DFT results

Crystal	Space group	Case	Theory	Remark	Result
(001)-oriented polar orthorhombic Hf0.5Zr0.5O2 film (space group Pca2_1) between two short-circuited RuAl(110) electrodes	-	8 cation planes thick, ordered alloy, CsCl-type RuAl strained to fit the film, abrupt single-domain model, polarization counted from cubic fluorite	HSE06 band edges on the r²SCAN+rVV10 line-up	this method missed its lab check	Schottky barrier for electrons ΦBn (P away from the contact) 2.12 eV; n-type SBH (polarization into the interface) 1.99 eV; p-type SBH (polarization away from the interface) 3.65 eV; Φp (P pointing toward the interface) 3.79 eV
amorphous InGaZnO4 of low density (5.24 g/cm³)	-	In atom (with a share of the trapped electrons; neighbours O at 2.11, 2.15, 2.29 and 2.42 Å; nearest metal Zn at 2.61 Å; 2.18 Å from the defect) at an O vacancy holding one H (charge -1; as H on metal; the missing O was bonded to 1 In, 1 Ga and 1 Zn; nearest metals Zn at 1.5 Å, Ga at 1.9 Å, In at 2.2 Å, Zn at 2.7 Å and In at 3.1 Å)	LAK ΔSCF on r²SCAN geometries	not checked against measurements; a learned potential made the glass; metals trap two of the electrons, and in HSE06 such forms are almost never as stable as charge +1; without the cell's charged background, about 0.2 eV higher per unit of positive charge	In 3d core-level binding energy shift relative to the In average in the defect-free film -0.35 eV
clean cobalt (0001) surface	-	ordered monolayer of the thiol C2H6S (R-SH → RS* + ½ H2, R = ethyl), 3.81 molecules per nm², 1 per cell	rev-vdW-DF2	not checked against measurements; uncertain by about 0.2 μB	ΔM_spin of the FM slab upon adsorption -0.6 μB per molecule
[WO2(OH)2(H2O)2](aq) + C4H6O5 ⇌ [WO(C4H4O5)(OH)2](aq) + 3 H2O	-	ligand, in any protonation state: L-malate	DLPNO-CCSD(T)/CBS//B3LYP-D4 plus ωB97M-V/SMD solvation with no outer waters	not checked against measurements, and ωB97M-V/SMD's mean absolute error on binding constants is 8.1 log units	log K value for the reaction at 25 °C 3.6
organosilicate glass (SiCOH) with CH3/Si = 1 (Si22C22O33H66 model)	-	one triplet O2 molecule, at one cell's lowest site, centred 2.45 Å from the nearest atom of the undisturbed glass, closest contact O to H 2.72 Å	r²SCAN on r²SCAN+rVV10 geometries	not checked against measurements; the glass is a bond-switching model; the search can miss sites where the gas takes an electron or reacts	solution energy E_sol (gas-phase reference, negative = bound) -0.07 eV
Si	Fd-3m	Fe on Si's site at the Frank partial of interstitial type, Burgers vector 1/3⟨111⟩, line along ⟨110⟩, fault plane (111), core structure: 5/7 ring, with every atom fourfold, one defect per 15.4 Å of line	HSE06 on r²SCAN geometries	the same calculation in r2SCAN missed its lab check	segregation energy from the bulk (charge state -1) to the dislocation core (charge state 0), Fermi level at mid-gap, sign chosen so that positive means attraction 1.44 eV; Eb to the dislocation (q = 0, Eb > 0 attractive) 1.62 eV
corundum-type Ga2O3	-	substitutional molybdenum impurity at the gallium site, charge +3, no free-carrier scattering, 1e20 defects/cm³	HSE06 (partly with r²SCAN force constants) + T-matrix and Boltzmann transport	the same calculation in r2SCAN missed its lab check on dopants that give free carriers; the defect's scattering is probably a little low; the change in the bonds probably reaches beyond the atoms calculated	avg. phonon-defect relaxation rate 1/τ_def (f = 1.5 THz) 4.7 ns⁻¹; avg. phonon-defect relaxation rate 1/τ_def (f = 2 THz) 21 ns⁻¹; avg. phonon-defect relaxation rate 1/τ_def (f = 3 THz) 150 ns⁻¹; avg. phonon-defect relaxation rate 1/τ_def (f = 4 THz) 120 ns⁻¹; avg. phonon-defect relaxation rate 1/τ_def (f = 6 THz) 130 ns⁻¹; avg. phonon-defect relaxation rate 1/τ_def (f = 8 THz) 150 ns⁻¹
amorphous Nb2O5	-	one Ar atom	r²SCAN on r²SCAN+rVV10 geometries	not checked against measurements; a learned potential made the glass; in some cells the top is approximate, as no saddle converged	median Ea for permeation (highest transition state on the easiest route through the glass vs. the free gas, n = 5 cells) 2.58 eV; activation energy for diffusion, from the most stable site to the top of the easiest path through the glass (median of 5 cells) 2.15 eV